Within r2SCAN, Y3RuN [Cmcm] is found to have an E_f of -0.87 eV/atom.